Calculated properties

RhKS$_2$ [R$\bar{3}$m]
functional: r2SCAN
electronic contribution to the dielectric constant from r2SCAN: 8.72

rock-salt SrTe [Fm$\bar{3}$m]
functional: r2SCAN
electronic contribution to the dielectric constant from r2SCAN: 5.37